Simulation summary

| Formula | Symmetry | System | Functional | Remark | Result |
|---|---|---|---|---|---|
| adsorbed Co monomer on Rh(111) stretched biaxially by 3% | - | - | r²SCAN+rVV10 | this method missed its lab check on metal adatoms; the slab's magnetism may be an artefact | adatom adsorption energy, E_ads = E(slab+atom) − E(slab) − E(atom) -3.882 eV |
| AlN(0001) with a 3:4 ratio of adsorbed F to top-layer Al | - | surface F atom (bonded to Al, and to Ga of the adsorbate; 0.1 Å below the adsorbate-free surface's top heavy atom; one of 2 alike) beside reacted GaMe3 (split into C2H6Ga (on Al and F) and CH3 (on Al)), surface coverage 1.00 nm⁻² | HSE06 ΔSCF on r²SCAN+rVV10 geometries | its lab check passed, but had no case like this; the slab has an unscreened polarization field; the slab's own field lowers the top's lines by roughly 0.55 eV against the substrate's; other products may be lower | F 1s core-level binding energy (CLBE, from the surface's pre-adsorption vacuum level, aligned to one measured peak) 692.13 eV |
| reaction AlCl* → Al* + Cl* on Al/Rh-terminated RhAl(110) precovered with 4.9 AlCl per nm² | - | A = 1.01 nm² | rev-vdW-DF2 | this method puts whole depositions too far uphill; an adsorbed state may be short-lived | reaction energy relative to isolated adsorbed species, without coadsorbate interactions 1.31 eV |
| extra Ag atom in amorphous sp²-bonded BN | - | q = +1, mean over supercells | r2SCAN meta-GGA | not checked against measurements; the glass is a bond-switching model | migration barrier over 10 Å from the lowest-energy site 1.57 eV |
| Mn_n cluster (n = 3) on silylated α-cristobalite SiO2(101) (OSiMe3 coverage 2.4 nm⁻², OH coverage 2.4 nm⁻²) | - | most favorable stacked or standing-up configuration | r²SCAN+rVV10 | may include a change of the surface itself; an atom lies within the surface; its magnetic state differs between methods | min. d(Mn–Mn), intracluster 2.72 Å; closest contact with a surface O atom 2.22 Å; Q_Bader of the cluster 0.34 e; Hirshfeld net spin population N↑ − N↓ of the cluster 14.8 μ_B; metal–support adhesion energy of the whole cluster, with the free cluster held in its adsorbed shape (positive if bound) 0.90 eV |
| Se-doped AlSb (F-43m, 2.7×10²⁰ cm⁻³, 1.56% of Sb sites substituted) | - | ordered array of neutral impurities with -43m local symmetry, at the pure host's r2SCAN+rVV10 lattice parameters | r2SCAN meta-GGA | not checked against measurements | average distance from Se to its nearest neighbors 2.613 Å; Se offset from the regular lattice position 0.00 Å; average bond length of the replaced host atom before doping 2.667 Å |
| single interstitial Sn atom in a-Ta3N5 | - | q = +2, average of the lowest-energy sites of the cells | r2SCAN meta-GGA | a learned potential made the glass | q_Bader(Sn) 1.35 e; net spin moment 0.0 μ_B |
| CF2(ads) on diamond(111) with one C–H bond per topmost C atom | - | intact molecule, surface coverage 1.14 nm^-2 | r²SCAN+rVV10 | - | net charge of the adsorbed species by Bader partitioning -0.04 e; vacuum level shift ΔE_vac due to adsorption 0.04 eV |
| amorphous 5:1:6 indium-gallium-zinc oxide | - | O atom (bonded to 2 In and 1 Zn; 3.87 Å from the defect) at an O vacancy with one H 3.2 Å away (charge -1; as H on metal; the missing O was bonded to 1 In, 1 Ga and 1 Zn; the metals nearest to the vacant site are In at 1.7 Å, In at 2.0 Å, In at 2.3 Å, Zn at 2.3 Å and Zn at 3.7 Å) | r2SCAN meta-GGA | such values missed their lab check; a learned potential made the glass; the structure isn't a minimum in HSE06; metals trap two of the electrons, and in HSE06 such forms are almost never as stable as charge +1 | ¹⁷O quadrupole coupling C_Q (eQV_zz/h) 5.34 MHz; quadrupolar asymmetry parameter ηQ 0.19 |
| otherwise clean Ge(001)-2×1 with an in-plane strain of −3.0% | - | reaction SiH3* → SiH2* + H* (decomposition of an adsorbed fragment; the group's H moves to a surface Ge atom that is three or more bonds from its site, and its Si atom bonds to a surface Ge atom that is two bonds from its site) at the two atoms of one dimer (Ge-SiH3 and Ge-H), surface supercell of 2.41 nm² | transition-state theory on r²SCAN+rVV10 | this method missed its lab check on barriers; a lower path may exist; a state with two lone dangling bonds may have a lower, spin-polarized form | base-10 logarithm of the barrier-crossing rate constant in s⁻¹ at 300 °C -0.8; base-10 logarithm of the barrier-crossing rate constant in s⁻¹ at 400 °C 1.1; base-10 logarithm of the barrier-crossing rate constant in s⁻¹ at 500 °C 2.6 |
| zincblende boron nitride | - | gold interstitial defect (Au_i), Δμi = 0 for all elements, relative to the elemental phases | rev-vdW-DF2 with HSE06 band edges | a lower state may be missing; not converged with the cell's size; the guest may have taken a host atom's site; not checked against measurements | defect formation enthalpy with the Fermi energy at midgap 20.43 eV; favoured charge state with the Fermi energy at the middle of the band gap 1 e |
| layered hexagonal (held flat) Al0.67Sc0.33N with Zn on 8.33% of the cation sites and Hf on 8.33% of the cation sites | - | stress-free, one quasi-random Al24Sc16Hf4Zn4N48 cell | r²SCAN+rVV10 | not checked against measurements | lattice constant a 3.477 Å; c 4.372 Å |
| amorphous indium-gallium oxide (3:1 In:Ga) | - | O atom (neighbours In at 2.17 Å (which has 5 O), In at 2.27 Å (5 O), In at 2.28 Å (6 O), In at 2.39 Å (5 O); 2.44 Å from the defect) at interstitial H (charge -1; as H on metal; nearest metals In at 1.8 Å, In at 2.1 Å, In at 2.8 Å, In at 2.9 Å and In at 3.5 Å) | r2SCAN meta-GGA | such values missed their lab check; a learned potential made the glass; usually not the lowest form at this charge | ¹⁷O quadrupole coupling C_Q (eQV_zz/h) 2.43 MHz; quadrupolar asymmetry parameter ηQ 0.76 |
| bare Pnma-NiSi(010) (shortest cell edge along b) | - | surface Si atom (bonded to 4 Ni and Si, and to N of the adsorbate; level with the adsorbate-free surface's top heavy atom; one of 3 alike) beside intact adsorbed W(NtBu)2(NMe2)2, surface coverage 0.44 nm⁻² | RPBE ΔSCF on r²SCAN+rVV10 geometries | its lab check passed, but had no case like this; the thin slab distorts; the surface is metastable, as it has a lower form; partly dissociated, with a bond stretched by over 18% | Si 2p3/2 core-level binding energy (CLBE, Fermi-level reference, aligned to one measured peak) 99.75 eV; ΔEB(Si 2p3/2) relative to the substrate line 0.07 eV |
| hydroxylated α-Al2O3(0001), with 15.3 bridging OH per nm² | - | reaction O-SiH3* + H2O → O-SiH2(OH)* + H2 (co-reactant's ligand exchange; following O-H* + SiH3(NiPr2) → O-SiH3* + HNiPr2; the grafted Si is bonded to one O of the surface), 1.37 nm² cell | r²SCAN+rVV10 | charges from the smooth valence density | transition-state Bader charge of the reacting silicon atom 2.89 e; transition-state Bader charge of the reacting oxygen atom -1.43 e |
| gaseous HfC16H38N2O4, the monomer of Hf2(C7H17N2O)2(OiPr)6 (C7H17N2O has SMILES CN(C)CC([O-])CN(C)C) | - | from the crystal with space group C2/c, 4 formula units per primitive cell, hypothetical packing copied from the Zr analogue, an ordered model of a disordered crystal | rev-vdW-DF2 | - | electric dipole moment 2.94 D |
| AlIr | Pm-3m | vacancy-mediated migration of silver, substituting for Ir, as a complex with a vacant Ir site | optB86b-vdW on r²SCAN geometries | not checked against measurements | solute–vacancy binding enthalpy at 0 K (positive when the pair is bound) -0.04 eV |
| ferroelectric o-phase (Pca21) ZrO2 (001) layer between two grounded Mo (110) contacts | - | 8 cation planes thick, bcc Mo strained to fit the film, abrupt single-domain model, polarization counted from cubic fluorite, with 1 O removed for each outermost cation at its top interface, polarized away from the top interface, planes counted from the interface that the polarization points away from | r²SCAN+rVV10 | not checked against measurements | average atoms-in-molecules (AIM) charge per cation in cation layer 7 2.67 e; average atoms-in-molecules (AIM) charge per cation in cation layer 8 2.24 e |
| S diffusion along the Σ17 (410)[001] symmetric tilt grain boundary in fcc Cu | - | - | RPBE | the same calculation in r2SCAN missed its lab check | activation energy for diffusion along [001] (including any defect formation energy) 0.51 eV; activation energy for diffusion along [1-40] (including any defect formation energy) 1.17 eV |
| 3C-SiC | F-43m | F on C's site, charge +2, 1 unpaired electron, no free-carrier scattering | r²SCAN + T-matrix and Boltzmann transport | this method missed its lab check on dopants that give free carriers; the defect's scattering is probably a little low; leaves out scattering by the defect's spin or reorientation; may not be converged in the phonon mesh; rough, as an atom is too loosely held to be harmonic | lattice thermal conductivity at 300 K for a defect concentration of 1 × 10¹⁷ cm⁻³ 503 W/(m K); lattice thermal conductivity (LTC) with 1 × 10^18 defects/cm^3 at T = 300 K 484 W/(m K); κL at 300 K with 1 × 10¹⁹ defects/cm³ 378 W/(m K); 300 K lattice thermal conductivity at a defect density of 1E20 cm-3 163 W/(m K) |
| amorphous 1:1:2 indium-gallium-zinc oxide | - | In atom (with a share of the trapped electrons; neighbours O at 2.12, 2.18 and 2.50 Å; nearest metal Zn at 2.68 Å; 3.03 Å from the defect) at an O vacancy holding one H (charge -1; as H on metal; the missing O was bonded to 2 In and 2 Zn; nearest metals Zn at 1.9 Å, In at 2.1 Å, Zn at 2.7 Å, In at 3.0 Å and Ga at 3.2 Å) | LAK ΔSCF on r²SCAN geometries | not checked against measurements; a learned potential made the glass; metals trap two of the electrons, and in HSE06 such forms are almost never as stable as charge +1; without the cell's charged background, about 0.2 eV higher per unit of positive charge | In 3d XPS binding energy shift vs. the mean over In atoms in the defect-free film 0.10 eV |
| silicon (100) surface in the 2×1 reconstruction with one bromine atom at each end of every dimer | - | etch step F2(g) → F (on a further Br) + F (on the site's neighbour Br), with the surface's Si-Br parted (the first reaction of F2 near the Si-Si back bond of (*Si)2SiBr2; once the site has reacted with 1 Br2), in-plane cell area of 1.18 nm² | r²SCAN+rVV10 | includes the strain of a crowded layer; one ligand starts as a bridge to another atom | vibrational zero-point correction to ΔE_ads of the unreacted molecule 0 eV; change in zero-point energy from the separated reactants to the product 0.03 eV |
| polar orthorhombic (Pca21) ZrO2 with Gd on 12.5% of the cation sites and compensating vacancies on 3.12% of the O sites | - | lattice-matched to the polar phase's (111) plane under 0% biaxial strain, own minimum-energy orientation, cation disorder from a single Zr28Gd4O62 SQS | r²SCAN+rVV10 | - | ECN(Gd) 6.9; average bond length of Gd 2.332 Å; ECN(Zr) 6.5; average bond length of Zr 2.138 Å; ECN(O) 3.3; average bond length of O 2.152 Å |
| H at an interstitial site in amorphous Sn-Zn oxide (Sn:Zn = 1:1 at. ratio) | - | sample mean | HSE06 (relaxed in HSE06) + transition-state theory with r²SCAN prefactors | a learned potential made the glass; the activation energy is too high, to judge by measurements on In-Ga-Zn oxides | log D (base 10, D in cm²/s) at 100 °C with EF pinned at the CBM and trapping in the -1 charge state -17.5; log D (base 10, D in cm²/s) at 200 °C with EF pinned at the CBM and trapping in the -1 charge state -14.1; log D (base 10, D in cm²/s) at 300 °C with EF pinned at the CBM and trapping in the -1 charge state -11.9; log D (base 10, D in cm²/s) at 400 °C with EF pinned at the CBM and trapping in the -1 charge state -10.4 |
| initially clean NbN(100) after adsorption of 1.3 H atoms per nm² | - | removal of one surface atom as NbH(g), cell area 0.78 nm² | r²SCAN+rVV10 | not checked against measurements; an upper bound | ΔE_rem (minimum over sites found, any ligands supplied by the surface) 8.32 eV |
| cleavage of the Zn–Se bond by HCl in water for the Zn(OH)(H2O)2-SeH cluster model of ZnSe | - | route starting with metal binding of the new group, in 1 M pre-associated etchant with 3 extra explicit solvent waters | ωB97M-V/SMD//B3LYP-D4 | this method missed its lab check; the metal has fewer neighbors than in many solids, so may react far more easily than its film; the metal may hold too few waters; ωB97M-V's barriers on metals are below measured ones | maximum Gibbs energy rise from the reactants or any minimum to a later transition state at 25 °C 56.0 kJ/mol; log10 of the reaction rate per bond in 1/s from the Eyring equation at 25 °C with the preassociated etchant complex at 1 M 3.0 |
| hydroxylated m-HfO2(-111) with 2.3 terminal OH, 2.3 bridging OH and 2.3 H2O per nm² | - | N atom (in C8H25N4Sn; bonded to 2 C and Sn; one of 2 alike) of reacted Sn(NMe2)4 (turned into C8H25N4Sn (with H from the slab, on Hf and O)), surface coverage 0.76 nm⁻² | HSE06 ΔSCF on r²SCAN+rVV10 geometries | its lab check passed, but had no case like this; other products may be lower | N 1s core-level binding energy (CLBE, from the surface's pre-adsorption vacuum level, aligned to one measured peak) 402.56 eV |
| monoclinic ZrO2 | P21/c | C on O's site next to Mg on Zr's site, charge 0, spin 1, on the O site with 3 Zr at a mean 2.09 Å, about C1 symmetry | DD-PBE0 on HSE06 geometries | - | N↑ − N↓ summed over all C atoms 1.19 electrons; N↑ − N↓ summed over all Mg atoms 0.02 electrons; N↑ − N↓ summed over all O atoms 0.52 electrons; N↑ − N↓ summed over all Zr atoms 0.27 electrons |
| gaseous GeMe3(dmp) | - | name: (3-dimethylaminopropyl)trimethylgermane | G0W0@ωB97X-D3(BJ)//ωB97X-D3(BJ) | not checked against measurements | BE of occupied level 21 (levels counted from the highest, degeneracies grouped) 28.4 eV |
| a Ge dangling bond (backed by two Ge and one Si) with P in place of the Ge near the interface of SiO2 on relaxed Si0.25Ge0.75(001) | - | 0.5 Å into the Si0.25Ge0.75 from interface 2 | HSE06 hybrid DFT | one site in one model; shallow levels aren't counted | stable charge state for EF from EV to EC in Si0.25Ge0.75 0.00 e |
| interstitial H near SiO2 on Si-strained Si0.75Ge0.25(110) | - | depth of 1.3 Å in amorphous SiO2 from interface 1, 1 O neighbor(s) in charge state +1, 1 Si neighbor(s) in charge state -1 | HSE06 hybrid DFT | one site in one model | M_tot (spin) for charge state +1 0.00 μ_B; shortest bond distance from the H atom, to a neighbouring O, charge state +1 0.988 Å; Q(H) from IAO analysis, charge state +1 0.42 e |
| the gas-phase protolysis SiH2(CH3)2 + H2 → SiH3CH3 + CH4 | - | - | transition-state theory with Eckart tunneling on PW6B95-D3(BJ)//ωB97X-D3(BJ) | the same calculation in ωB97M-V missed its lab check on rates | log₁₀ of the second-order rate constant (cm³ molecule⁻¹ s⁻¹) in the infinite-pressure limit at 100 °C -52.1; log₁₀ of the second-order rate constant (cm³ molecule⁻¹ s⁻¹) in the infinite-pressure limit at 200 °C -43.9; log₁₀ of the second-order rate constant (cm³ molecule⁻¹ s⁻¹) in the infinite-pressure limit at 300 °C -38.4; log₁₀ of the second-order rate constant (cm³ molecule⁻¹ s⁻¹) in the infinite-pressure limit at 400 °C -34.5 |